First-principles data

According to r²SCAN, Zr3PdGa3 in C2/m has a net magnetic moment μ of 0.00 μB/atom.